{"formula": "AcGe3Tc", "sg": "#223", "xc": "r²SCAN", "shear modulus [GPa]": 30, "Young's modulus [GPa]": 81}
{"formula": "Bi2RhRu2Ti4", "sg": "#139", "xc": "r²SCAN", "shear modulus [GPa]": 31, "Young's modulus [GPa]": 80}
{"formula": "Y3Ge4", "sg": "Cmcm", "xc": "r²SCAN+rVV10", "shear modulus [GPa]": 56, "Young's modulus [GPa]": 137}
{"formula": "Zn2InAlAs2S2", "sg": "P21", "xc": "r²SCAN", "shear modulus [GPa]": 35, "Young's modulus [GPa]": 89}
{"formula": "Al4AuCu6Ga3O14", "sg": "#146", "xc": "r²SCAN", "shear modulus [GPa]": 79, "Young's modulus [GPa]": 207}
{"formula": "CuLa2NbO6", "sg": "#14", "xc": "r²SCAN", "shear modulus [GPa]": 41, "Young's modulus [GPa]": 107}
{"formula": "BGaTa", "sg": "#63", "xc": "r²SCAN", "shear modulus [GPa]": 121, "Young's modulus [GPa]": 302}
{"formula": "alpha-Pb3V2O8", "sg": "C2", "xc": "r²SCAN", "shear modulus [GPa]": 22, "Young's modulus [GPa]": 56}
{"formula": "AsLa6S5", "sg": "#12", "xc": "GGA-PBEsol", "shear modulus [GPa]": 44, "Young's modulus [GPa]": 113}
{"formula": "Hf2Li12Mg3N18Zr7", "sg": "#12", "xc": "r²SCAN", "shear modulus [GPa]": 125, "Young's modulus [GPa]": 296}
{"formula": "CaCdO5Te", "sg": "#5", "xc": "r²SCAN", "shear modulus [GPa]": 52, "Young's modulus [GPa]": 138}
{"formula": "ordered BeZr0.5Ti0.5Te", "sg": "#38", "xc": "r²SCAN+rVV10", "shear modulus [GPa]": 37, "Young's modulus [GPa]": 89}
{"formula": "AgAs2Cr2S4", "sg": "#156", "xc": "r²SCAN", "shear modulus [GPa]": 26, "Young's modulus [GPa]": 68}
{"formula": "B2CrNb3SiW", "sg": "#42", "xc": "LDA", "shear modulus [GPa]": 171, "Young's modulus [GPa]": 425}
{"formula": "CsTl(SeH)2", "sg": "I4/m", "xc": "r²SCAN+rVV10", "shear modulus [GPa]": 5, "Young's modulus [GPa]": 12}
{"formula": "La6Pt4Sn3", "sg": "I4/mcm", "xc": "r²SCAN", "shear modulus [GPa]": 25, "Young's modulus [GPa]": 65}
{"formula": "GeMn4S8", "sg": "#22", "xc": "r²SCAN", "shear modulus [GPa]": 19, "Young's modulus [GPa]": 46}
{"formula": "AgTe3", "sg": "#229", "xc": "r²SCAN+rVV10", "shear modulus [GPa]": 24, "Young's modulus [GPa]": 64}
{"formula": "HgSnAs2", "sg": "P-4m2", "xc": "r²SCAN+rVV10", "shear modulus [GPa]": 22, "Young's modulus [GPa]": 60}
{"formula": "In2RbTe4", "sg": "#12", "xc": "r²SCAN+rVV10", "shear modulus [GPa]": 9, "Young's modulus [GPa]": 23}
{"formula": "NiPdTc8", "sg": "#38", "xc": "r²SCAN", "shear modulus [GPa]": 144, "Young's modulus [GPa]": 373}
{"formula": "ordered Ga0.2Al0.8Sb", "sg": "#36", "xc": "r²SCAN+rVV10", "shear modulus [GPa]": 32, "Young's modulus [GPa]": 81}
{"formula": "Ca3MoO6", "sg": "#14", "xc": "r²SCAN+rVV10", "shear modulus [GPa]": 69, "Young's modulus [GPa]": 176}
{"formula": "ordered GeSe0.5S0.5", "sg": "#31", "xc": "r²SCAN+rVV10", "shear modulus [GPa]": 22, "Young's modulus [GPa]": 53}